DFT results

Task: estimate the HSE06 on r²SCAN geometries result for an O atom (bonded to 2 Ga and 1 Zn; 2.57 Å from the defect) at an O vacancy with one H 4.0 Å away (charge -1; as H on metal; the missing O was bonded to 2 Ga and 2 Zn; the metals nearest to the vacant site are Ga at 1.3 Å, Zn at 1.8 Å, Zn at 2.1 Å, Zn at 3.2 Å and Zn at 3.4 Å) in amorphous Ga-Zn oxide (Ga:Zn = 1:1) (remark: such values missed their lab check; a learned potential made the glass; metals trap two of the electrons).
Answer: ¹⁷O quadrupole coupling constant (C_Q) 4.48 MHz

Q: What does r2SCAN give for O-deficient site (V_O) with added F close to the a-HfO₂/a-Al₂O₃ interface (a-HfO₂ side of interface 1, d = 1.9 Å) (remark: one site in one model; the glass itself may hold the carrier; a nearby site is lower; a lower state of another sort isn't counted; the same calculation in HSE06 missed its lab check)?
A: The thermodynamic transition level ε(+1/-1) relative to the valence band maximum of amorphous HfO₂ is 3.65 eV.

Task: estimate the PBEsol with a finer k-mesh on r²SCAN+rVV10 geometries result for a ferroelectric o-phase (Pca21) Hf₀.₅Zr₀.₅O₂ (001) layer between two grounded Ta-terminated TaN (111) contacts (8 cation planes thick, ordered alloy, rock-salt TaN strained to fit the film, abrupt single-domain model, polarization counted from cubic fluorite, with 1 O removed for each outermost cation at its top interface) (remark: not checked against measurements; an electrode reconstructed).
Answer: ΔE (Pup state minus P_down state) 0.13 J m-2

Q: What does HSE06 ΔSCF on r²SCAN+rVV10 geometries give for an N atom (bonded to 2 C and Al; accepting an H bond from O; one of 3 alike) of intact adsorbed Al(NEt2)3 on (101)-oriented α-cristobalite SiO₂ with a single-silanol surface concentration of 4.9 × 10¹⁴ cm⁻² (surface concentration Γ = 0.61 nm⁻²) (remark: not checked against measurements; at best metastable, as a reacted form is lower)?
A: The core-level N 1s binding-energy shift (relative to N bonded to 2 C and Al in gaseous Al(NEt2)3) is 0.05 eV.

Q: What does r²SCAN+rVV10 give for a ferroelectric o-phase (Pca21) Hf₀.₅Zr₀.₅O₂ (001) layer between two grounded Ti-terminated TiN (111) contacts (8 cation planes thick, ordered alloy, rock-salt TiN strained to fit the film, abrupt single-domain model, polarization counted from cubic fluorite, with Sc in place of all the outermost cations and 1/2 O removed for each outermost cation at its top interface, polarized away from the top interface, planes counted from the interface that the polarization points away from) (remark: not checked against measurements; the film became distorted at an interface)?
A: The N(EF) in cation plane 7 is 0.037 per eV per cation and the N(EF) in cation plane 8 is 0.29 per eV per cation.

Q: What does r2SCAN give for an In atom (bonded to 6 O; 2.73 Å from the defect) at interstitial H (charge +1; as a hydroxyl; nearest metals Zn at 2.4 Å, In at 2.6 Å, In at 2.7 Å, In at 2.8 Å and Zn at 2.8 Å) in amorphous oxide of In and Zn in the atomic ratio 5:1 (remark: not checked against measurements; a learned potential made the glass; without the cell's charged background, about 0.2 eV higher per unit of positive charge; with the core hole its sign may differ)?
A: The initial-state ΔBE(In 1s) vs. the In mean in the defect-free film is -0.20 eV and the initial-state In 1s core-level shift (CLS) from the same atom's binding energy in the pristine structure is 0.26 eV.

Q: What does RPBE give for diffusion of the interstitial F along the (101)[010] symmetric tilt grain boundary in θ-CuAl2 (remark: not checked against measurements; a lower structure of the clean boundary exists)?
A: The migration energy barrier in the [010] direction is 1.39 eV, the migration energy barrier in the [-101] direction is 1.39 eV, the lowest-direction migration energy relative to bulk is 1.12 eV and the migration barrier in the easiest direction minus the bulk's, plus the segregation energy is 0.61 eV.

Task: estimate the r2SCAN result for an O atom (bonded to 2 In and 1 Ga; 3.05 Å from the defect) at an O vacancy (charge 0; the missing O was bonded to 3 In and 1 Ga; nearest metals In at 1.9 Å, In at 2.1 Å, In at 2.4 Å, Ga at 2.4 Å and Ga at 3.7 Å) in amorphous 3:2:1 indium-gallium-zinc oxide (remark: such values missed their lab check; a learned potential made the glass; it may ionize in a larger cell).
Answer: ¹⁷O quadrupole coupling constant (C_Q) 5.06 MHz and EFG tensor asymmetry 0.44

Q: What does LAK on r²SCAN geometries give for an O atom (bonded to 3 Ga; 2.75 Å from the defect) at an O vacancy holding one H (charge +1; as H on metal; the missing O was bonded to 3 Ga; nearest metals Ga at 1.7 Å, Ga at 1.9 Å, Ga at 2.8 Å, Ga at 2.9 Å and Ga at 3.2 Å) in Ga₂O₃ in the amorphous state (remark: such values missed their lab check; a learned potential made the glass)?
A: The ¹⁷O quadrupole coupling constant (C_Q) is 5.36 MHz.

Q: What does r²SCAN+rVV10 give for a shorted capacitor of polar (Pca21) HfO2 (001) between Co-ended CoSi2(001) electrodes (8 cation planes thick, fluorite-type CoSi2 strained to fit the film, abrupt single-domain model, polarization counted from cubic fluorite, polarized from bottom to top, with one O moved from the film's outermost layer into the electrode at the bottom interface, one per 52 Å², neutral cell, planes counted from the interface that the polarization points away from) (remark: not checked against measurements; the electrode is strained by up to 5.6%)?
A: The layer-resolved out-of-plane cation–anion polar shift (cation layer 2) is 0.40 angstrom, the layer-resolved out-of-plane cation–anion polar shift (cation layer 3) is 0.37 angstrom, the layer-resolved out-of-plane cation–anion polar shift (cation layer 4) is 0.37 angstrom, the layer-resolved out-of-plane cation–anion polar shift (cation layer 5) is 0.37 angstrom, the layer-resolved out-of-plane cation–anion polar shift (cation layer 6) is 0.38 angstrom and the layer-resolved out-of-plane cation–anion polar shift (cation layer 7) is 0.40 angstrom.

Q: What does HSE06 give for hydrogen at an interstitial site in sphalerite zinc telluride (μ_tot(q = 0) = 1 μB, μ_tot(q = -1) = 0 μB) (remark: one charge is never the lowest (negative U); such values missed their lab check)?
A: The energy released on relaxing charge state -1 from the equilibrium geometry of charge state 0 to its own is 1.71 eV.

Q: What does RPBE//r²SCAN+rVV10 give for the reaction H2O(g) → O(surface) + H2(g) on diamond(111), with one H on each top C atom, after adsorbing 1.1 O per nm² (0.88 nm² supercell) (remark: r2SCAN+rVV10 missed its lab check on metals)?
A: The coverage-averaged reaction energy, 0 → this coverage is 1.16 eV.

Q: What does rev-vdW-DF2 give for the band of the C-H stretch of CH bonded to two C and Ru (5 modes per cell) at the reacting site after the step RuCp2 → Ru(C5H5)* + C5H5* on clean Al(111) (1.1 nm² surface cell) (remark: the product may have lower forms)?
A: The average interatomic distance in the bonds that stretch is 1.090 angstrom.

Task: estimate the HSE06 on r²SCAN+rVV10 geometries result for the tetragonal polymorph of ZrO₂ (P42/nmc) with 9.38% of its cation sites taken by Ga and 9.38% by V (fully relaxed Zr₂₆Ga₃V₃O₆₄ supercell, one special quasi-random structure) (remark: not checked against measurements; the tetragonal cell is distorted, and is tetragonal only on average).
Answer: calculated energy gap (counting any defect levels) 3.8 eV

Q: What does LAK on r²SCAN geometries give for MgZnO2 (Pmc21) with W on 12.5% of the Mg sites (2.6×10²¹ cm⁻³) (ordered alloy, periodic array of neutral dopants, at the undoped r2SCAN lattice, no spin-orbit coupling) (remark: not checked against measurements; the host is distorted throughout the cell)?
A: The mean energy of the majority-spin W d level in the conduction band above the valence band edge is 5.03 eV, the bottom edge of the W d level (majority spin) in the CB relative to the VBM is 4.54 eV, the top of the W d level in the majority-spin channel of the conduction band above the valence band maximum is 6.34 eV, the filling of the majority-spin W d level in the conduction band is 0.0 % and the localisation on the W atom of the majority-spin W d band in the conduction band is 53 %.

Task: estimate the r²SCAN+rVV10 result for a Mo atom (in Cl4Mo; bonded to 4 Cl, and to 4 Nb of the surface) of the adsorbed product of the step MoCl5 → MoCl4* + Cl* on clean Nb(110) (surface concentration Γ = 0.81 nm⁻²) (remark: the product may have lower forms).
Answer: d_Mo-Cl 2.52 angstrom, shortest adsorbate–surface Mo–Nb distance 2.58 angstrom, d_max(Mo–Nb) to the surface 2.98 angstrom and perpendicular height above the outermost heavy atom of the adsorbate-free substrate 2.0 angstrom

Task: estimate the DD-PBE0 on HSE06 geometries result for a gallium-on-arsenic antisite next to a nitrogen atom occupying an arsenic lattice site in zinc-blende gallium arsenide (charge +1, spin 1/2, about C1 symmetry, nucleus: Ga with 3 As at 2.43 to 2.45 Å and 1 Ga at 2.56 Å, 2.56 Å from the atom with the most spin).
Answer: N↑ − N↓ in the atom's Voronoi cell 0.177 electrons

Task: estimate the r²SCAN+rVV10 result for a gain peak (mostly the antisymmetric C-H stretch of CH3 bonded to Si) in the infrared difference spectrum (after less before, reacting groups only, field normal to the surface, 20 cm-1 line width) of the step SiH3CH3(g) → SiH2CH3* + H* (at the two atoms of one dimer (bare Ge and bare Ge)) on otherwise H-terminated Si(001)-2×1 (2.4 nm² surface cell) (remark: not checked against measurements; the product may have lower forms).
Answer: ΔIIR gained per cell (equal-height single line) 3.5 km/mol

Q: What does PBEsol give for S diffusion along the Σ5 (001) twist GB in fcc Ir (remark: the same calculation in r2SCAN missed its lab check; may depend on the cell's width)?
A: The S interstitial(cy) migration barrier along [-130] is 1.75 eV.

Task: estimate the HSE06 result for B on La's site in rhombohedral LaAlO3 (R-3c).
Answer: lower limit of the stable charge states -2 e

Q: What does optB88-vdW//rev-vdW-DF2 give for HCHO(a) → CH₂(a) + O(a) on Ru(0001) precovered with 1.3 1,5-COD/nm² (1.59 nm² cell, cod: 1,5-cyclooctadiene) (remark: the same calculation in rev-vdW-DF2 missed its lab check on clean surfaces' barriers)?
A: The Ea from the adsorbed reactant is 0.93 eV and the reverse barrier height, Eb,rev, from products at infinite separation on the surface is 1.94 eV.

Task: estimate the HSE06 result for an O vacancy defect near the interface of an amorphous SiO₂ film with a β-Ga₂O₃(010) substrate (2.4 Å from interface 1 on the β-Ga₂O₃ side, 4-fold Ga-coordinated site) (remark: one site in one model; this method missed its lab check).
Answer: defect transition energy (+2/0) measured upward from the top of the β-Ga₂O₃ valence band 3.31 eV, transition level below conduction band of β-Ga2O3 (+2/0) 0.88 eV, thermodynamic transition level ε(+2/0) relative to the valence band maximum of amorphous SiO₂ 3.81 eV and separation between the amorphous SiO₂ conduction-band edge and the +2/0 trap level, EC − Et 3.66 eV

Task: estimate the harmonic transition-state theory on RPBE//rev-vdW-DF2 result for the reaction Al(CH3)2Cl* → Al(CH3)Cl* + CH3* on Al-terminated RuAl(100) precovered with 6.5 CH3 per nm² (1.07 nm² cell) (remark: the saddle has no imaginary mode on a rigid slab; the layer rearranges into a higher form than its reference, and a lower one may exist; may be too fast, as any rise to the separated fragments isn't counted).
Answer: log10 of the reactive sticking probability at 300 °C, assuming no blocking by the layer -32.9

Q: What does LAK on r²SCAN geometries give for an H atom (neighbours Zn at 1.63 Å (which has 3 O), Zn at 1.89 Å (4 O), In at 2.13 Å (5 O); nearest O at 2.37 and 2.84 Å) at an O vacancy holding one H (charge -1; as H on metal; the missing O was bonded to 1 In and 2 Zn; nearest metals Zn at 1.8 Å, Zn at 2.0 Å, In at 2.1 Å, In at 3.3 Å and Ga at 3.4 Å) in amorphous 3:1:2 indium-gallium-zinc oxide (remark: such values missed their lab check, which had only other elements; a learned potential made the glass; it may ionize in a larger cell; metals trap two of the electrons, and in HSE06 such forms are almost never as stable as charge +1)?
A: The ²H C_Q is 0.050 MHz and the EFG tensor asymmetry is 0.76.